DFT results

Calculations on the reaction MoO2(C2H4)Cl* → MoO2Cl* + C2H4* on Mo(110) with harmonic transition-state theory on r²SCAN+rVV10//rev-vdW-DF2 (remark: the same calculation in rev-vdW-DF2 missed its lab check on barriers) yield a log10 of the forward rate constant in s⁻¹ at 200 °C of 3.0, a log10 of the forward rate constant in s⁻¹ at 300 °C of 4.9, a log10 of the forward rate constant in s⁻¹ at 400 °C of 6.2 and a log10 of the reverse rate constant in s⁻¹ at 300 °C, per site at unit coverages of 2.4.
With harmonic transition-state theory on r²SCAN+rVV10//rev-vdW-DF2, we obtain for c-[CCCH₂CH₂CCCH₂CH]* → CCH₂CH₂CCCH₂CHC* on Ru(0001) (remark: the same calculation in rev-vdW-DF2 missed its lab check on barriers) a log10 of the forward rate constant in s⁻¹ at 200 °C of 8.5, a log10 of the forward rate constant in s⁻¹ at 300 °C of 9.3, a log10 of the forward rate constant in s⁻¹ at 400 °C of 9.8 and a log10 of the reverse rate constant in s⁻¹ at 300 °C of -0.2.